Task: estimate the DFT-r2SCAN result for a P atom occupying a C lattice site (P_C) (next to 3 Mo and 1 Si) in MoSi2C3 (P63mc, #186) (1 out of 24).
Answer: D(E) averaged from about 0.4 eV below to about 0.4 eV above E_F 0.300 states/eV per atom

Task: estimate the DFT-r2SCAN result for a S atom occupying a N lattice site (S_N) (site 3 of 4) in Hf6ZrN7 (C2/m, #12) (1 out of 21).
Answer: D(E) averaged from about 0.4 eV below to about 0.4 eV above E_F 0.306 states/eV per atom